intermediate in the aqueous oxidation of the Si-H bond of Si(OSiH3)(SiH3)2-H (a cluster model of silicon's native oxide) by H2O2 with F⁻, 3 further explicit waters, etchant at 1 mol/L, its parts already together, multistep oxidation; at this point: adduct by B3LYP-D4/C-PCM -> length of the Si–H bond to the leaving group 1.486 Å
intermediate in the aqueous oxidation of the Si-H bond of Si(GeH3)3-H (a cluster model of SiGe) by H2O2 with F⁻, 3 further explicit waters, etchant at 1 mol/L, its parts already together, multistep oxidation; at this point: adduct by B3LYP-D4/C-PCM -> length of the Si–H bond to the leaving group 1.487 Å, length of the new Si-F bond 1.877 Å, entering group–reaction centre–leaving group bond angle 87 degrees
the gas-phase protolysis SiH(N(CH3)2)3 + N2H4 → Si(N(CH3)2)3(NHNH2) + H2 by ωB97X-D3(BJ) -> d(Si-H) for the reacting bond of reactant 1 1.49 Å, first-reactant Mayer bond order for the Si–H bond that undergoes reaction 0.97, Hirshfeld charge of Si in the first reactant 0.41 e, length of the reacting H–N bond in the second reactant 1.02 Å, MBO of the reacting H–N bond in reactant 2 0.99
transition state of the gas-phase ligand exchange SiH2Cl2 + Si(CH3)3(N(CH3)2) → SiHCl2N(CH3)2 + SiH(CH3)3, singlet PES by ωB97X-D3(BJ) -> length of the breaking Si–H bond 1.71 Å, Si-H Mayer bond order (breaking bond) 0.40, length of the breaking Si–N bond 2.10 Å, Si-N Mayer bond order (breaking bond) 0.51, forming Si–N bond length 1.81 Å, Mayer bond order (MBO) of the Si–N bond being formed 0.85
first transition state in the aqueous cleavage of the Si-H bond of Si(OSiH3)2(SiH3)-H (a cluster model of silicon's native oxide) by F⁻ with NH4⁺, 3 further explicit waters, etchant at 1 mol/L, its parts already together, associative path; at this point: Si-F forms by B3LYP-D4/C-PCM -> length of the Si–H bond to the leaving group 1.475 Å, imag. freq. (abs. value) 58 1/cm, forming Si–F bond distance 2.316 Å, angle between the incoming and leaving groups at the reaction center 77 degrees
second transition state in the aqueous cleavage of the Si-H bond of SiH(SiH3)(OH)-H (a cluster model of silicon) by HF, 3 further explicit waters, etchant at 1 mol/L, associative path; at this point: Si-H breaks and H transfer by B3LYP-D4/C-PCM -> length of the Si–H bond to the leaving group 1.761 Å, imag. freq. (abs. value) 951 1/cm
first transition state in the aqueous cleavage of the Si-H bond of SiH(GeH3)2-H (a cluster model of SiGe) by F⁻ with NH4⁺, 3 further explicit waters, etchant at 1 mol/L, its parts already together, associative path; at this point: Si-F forms by B3LYP-D4/C-PCM -> length of the Si–H bond to the leaving group 1.485 Å, imag. freq. (abs. value) 111 1/cm, forming Si–F bond distance 2.259 Å, angle between the incoming and leaving groups at the reaction center 80 degrees
transition state for conversion of SiH(CH3)3 and CH3SH into Si(CH3)3(SCH3) and H2 by homogeneous vapor-phase protonolysis, singlet PES by ωB97X-D3(BJ) -> length of the breaking Si–H bond 1.79 Å, Si-H Mayer bond order (breaking bond) 0.39, length of the breaking H–S bond 1.72 Å, H-S Mayer bond order (breaking bond) 0.33, forming Si–S bond length 2.54 Å, Mayer bond order (MBO) of the Si–S bond being formed 0.60